First-principles data

crystal & space group & functional & remark & result \\
\hline
SbSe2 & Pa-3 & LDA & - & average DOS within approximately ±0.4 eV of the Fermi level 0.777 states/eV per atom \\
Rh6YGe4 & P-6m2, no. 187 & SevenNet-0 (machine-learned potential) & without LO-TO splitting & highest Γ-point phonon frequency 241 cm-1 \\